DFT results

crystal, symmetry, system, theory, result
BiF₃ (bismuth fluoride), Cmcm, -, MACE-MPA-0+D3(BJ) (machine-learned potential), lowest zone-centre optic mode frequency (negative when imaginary) 43.92 1/cm
Co₄Si, I4/m, uniaxial [001] strain of -0.5%, PBEsol, lowest zone-centre optic mode frequency (negative when imaginary) 192.5 1/cm
VAu₇, Fm3̄m, -, HSE06, lowest zone-centre optic mode frequency (negative when imaginary) 50.19 1/cm
MgGa2GeO6, R3, on the lattice of MgGa2SnO6, r²SCAN+D3(BJ), lowest zone-centre optic mode frequency (negative when imaginary) 150.0 1/cm; average high-frequency dielectric constant 3.900; mean long-wavelength refractive index 1.975; optical birefringence (extraordinary minus ordinary) -0.033
ordered PbCdS₁.₅Te₀.₅, Cm, uniaxial [010] strain of +1.6%, HSE06, lowest zone-centre optic mode frequency (negative when imaginary) -50.73 1/cm
Zr₂InN, R3m, -, HSE06, lowest zone-centre optic mode frequency (negative when imaginary) 85.22 1/cm
HfRhNiZn, I4̄m2, -, PBEsol, lowest zone-centre optic mode frequency (negative when imaginary) 135.2 1/cm; basal-plane resistivity due to electron-phonon scattering at 300 K 37.14 uOhm cm; c-axis electron-phonon resistivity at 300 K 4.984 uOhm cm; λ_ep 0.219; electron MFP at 300 K 11.45 nm
SrBiAsO6, P312, +1.2% biaxial strain in the (0001) plane, r2SCAN, lowest zone-centre optic mode frequency (negative when imaginary) 112.2 1/cm
HfLi₃CuZn, R3m, -, PET-OMat-S (machine-learned potential), lowest zone-centre optic mode frequency (negative when imaginary) 98.53 1/cm
L12 Ni3Fe, Pm-3m, -1% uniaxial strain along [110], r2SCAN, lowest zone-centre optic mode frequency (negative when imaginary) 214.6 1/cm
InGe2, C2/m, -, LDA, lowest zone-centre optic mode frequency (negative when imaginary) 46.43 1/cm
Ca2Cd3ZnO6, C2, -, PBEsol, lowest zone-centre optic mode frequency (negative when imaginary) 61.81 1/cm